Computed values

formula & symmetry & system & method & remark & result \\
\hline
orthorhombic Au3In & Cmmm & - & DFT-PBEsol & doubtful & DOS within ~0.2 eV of E_F 0.247 states/eV per atom; average band velocity magnitude at E_F 12.16 10⁵ m/s; energy difference ΔE with respect to the P-3m1 phase 51.08 meV atom⁻¹ \\
NaCl-type SnP & - & - & PW91 & - & DOS within ~0.2 eV of E_F 0.342 states/eV per atom; average band velocity magnitude at E_F 13.14 10⁵ m/s \\
tetragonal LiHg3Ga3Bi & P4mm & with the lattice vectors of LiTl3Ga3Bi & DFT-PBE & - & DOS within ~0.2 eV of E_F 0.466 states/eV per atom \\
cubic BaGd & Pm-3m & +2% isotropic strain within the (001) plane & DFT-PBE & doubtful & DOS within ~0.2 eV of E_F 2.363 states/eV per atom; spin polarisation of the electronic states near the Fermi level -31.04 % \\
trigonal ZrPtSe4 & P-3m1 & - & PBE+D3(BJ) & - & DOS within ~0.2 eV of E_F 0.175 states/eV per atom \\
trigonal TaWSSe3 & P3m1 & - & PBE+D3(BJ) & - & DOS within ~0.2 eV of E_F 0.434 states/eV per atom; G_VRH 35.80 GPa; Young's modulus (Voigt–Reuss–Hill average) 88.84 GPa; elastic constant C11 185.1 GPa; elastic constant C12 51.48 GPa; elastic constant C13 10.75 GPa \\
Nb3SnSe2S6 & - & sheet & DFT-PBEsol & doubtful & DOS within ~0.2 eV of E_F 0.451 states/eV per atom \\
orthorhombic FeRhPdAl & Pmmm & - & DFT-PBE & not the ground state & DOS within ~0.2 eV of E_F 0.790 states/eV per atom; average band velocity magnitude at E_F 3.030 10⁵ m/s; spin polarisation of the electronic states near the Fermi level -54.85 %; largest local spin magnetic moment μ_spin 2.945 Bohr magnetons \\